crystal  case  functional  mean Ni-S bond length [Å]  shortest intermolecular S-H contact [Å]  shortest intermolecular C-H contact [Å]  shortest intermolecular S-S contact [Å]  shortest intermolecular Ni-C contact [Å]
solid Ni(S2CNEt2)2  molecular crystal, space group P21/c, 2 formula units per primitive cell  rev-vdW-DF2  2.199  2.83  2.72  3.71  3.47